Formula; Case; Theory; Remark; Nuclear quadrupole coupling constant C_Q of ¹⁷O [MHz]; EFG asymmetry parameter η
low-density a-InGaZnO4 (ρ = 4.75 g/cm³); "O atom (bonded to 2 In and 1 Ga; to 3 In and 1 Ga without the defect; 3.29 Å from the defect) at an O vacancy holding one H (charge +1; as H on metal; the missing O was bonded to 2 In, 1 Ga and 1 Zn; nearest metals Zn at 2.1 Å, Ga at 2.2 Å, In at 2.6 Å, In at 2.7 Å and Ga at 3.3 Å)"; r²SCAN; "such values missed their lab check; a learned potential made the glass"; 2.35; 0.69